Calculations on YNi11Si in C2/m with PBEsol+DMFT yield a largest lasting moment of a d shell in the paramagnet of 0.240 μB and a largest instantaneous moment of a d shell of 1.029 μB. Calculations on cubic Ca1 Co1 H6 Li1 in #216 with PBEsol+DMFT yield a largest lasting moment of a d shell in the paramagnet of 0.040 μB and a largest instantaneous moment of a d shell of 1.183 μB. With PBEsol+DMFT, we obtain for the trigonal Mo1 Ta5(10-10) surface in #164 (8.0 Å thick layer) a largest lasting moment of a d shell in the paramagnet of 0.121 μB, a largest instantaneous moment of a d shell of 1.745 μB and a mass enhancement of the quasiparticles of 1.016. Calculations on an Au-on-Co substitution in tetragonal Al4 Co1 Ni3 in #123 (1 out of 8) with PBEsol+DMFT yield a largest lasting moment of a d shell in the paramagnet of 0.426 μB and a largest instantaneous moment of a d shell of 1.366 μB. Calculations on SrB2NbO6 in R-3 with PBEsol+DMFT yield a largest lasting moment of a d shell in the paramagnet of 0.911 μB and a largest instantaneous moment of a d shell of 1.477 μB. Calculations on NiO2F in C2221 with PBEsol+DMFT yield a largest lasting moment of a d shell in the paramagnet of 1.110 μB, a largest instantaneous moment of a d shell of 1.568 μB and a mass enhancement of the quasiparticles of 6.078. Calculations on the neutral Te self-interstitial in hexagonal Fe3 Ge1 Te2 in #194 (36-atom supercell) with PBEsol+DMFT yield a largest lasting moment of a d shell in the paramagnet of 2.203 μB and a largest instantaneous moment of a d shell of 2.528 μB. With PBEsol+DMFT, we obtain for the tetragonal Al1 Nb2 Ta1(110) surface in #123 (9.5 Å thick layer) a largest lasting moment of a d shell in the paramagnet of 0.172 μB, a largest instantaneous moment of a d shell of 1.785 μB and a mass enhancement of the quasiparticles of 1.092. Calculations on C substituting for N (site 5 of 8) in Cr2TiNbN4 in P1 (1 in 16) with PBEsol+DMFT yield a largest lasting moment of a d shell in the paramagnet of 2.558 μB and a largest instantaneous moment of a d shell of 2.858 μB. Calculations on a film with its surfaces parallel to the (100) planes of Ca1 N1 Ni1 P1 (film thickness ~7 Å, plane indexed on the ordered lattice, Cd replacing the outermost Ca atoms) with PBEsol+DMFT yield a largest lasting moment of a d shell in the paramagnet of 0.000 μB and a largest instantaneous moment of a d shell of 0.735 μB. With PBEsol+DMFT, we obtain for an Al-on-As substitution in a sheet of As1 Co2 Te2 (1 out of 7) a largest lasting moment of a d shell in the paramagnet of 0.116 μB and a largest instantaneous moment of a d shell of 1.366 μB. Calculations on PdPt3Si4 in Pm with PBEsol+DMFT yield a largest lasting moment of a d shell in the paramagnet of 0.011 μB, a largest instantaneous moment of a d shell of 0.775 μB and a mass enhancement of the quasiparticles of 1.003. Calculations on Co3NiCu3 in Fmm2 with PBEsol+DMFT yield a largest lasting moment of a d shell in the paramagnet of 1.093 μB, a largest instantaneous moment of a d shell of 1.665 μB and a mass enhancement of the quasiparticles of 2.561. With PBEsol+DMFT, we obtain for an Ag-on-Pt substitution (next to 8 Al and 2 Cu) in tetragonal Al8 Cu1 Pt2 Rh1 in #89 (1 out of 4) a largest lasting moment of a d shell in the paramagnet of 0.006 μB and a largest instantaneous moment of a d shell of 1.094 μB. With PBEsol+DMFT, we obtain for tetragonal Co1 Cu2 Ti1 in #123 a largest lasting moment of a d shell in the paramagnet of 0.312 μB, a largest instantaneous moment of a d shell of 1.654 μB and a mass enhancement of the quasiparticles of 1.226. With PBEsol+DMFT, we obtain for the monoclinic Mn1 S4 Ti1 V1(010) surface in #8 (4.9 Å thick layer) a largest lasting moment of a d shell in the paramagnet of 2.753 μB and a largest instantaneous moment of a d shell of 3.090 μB.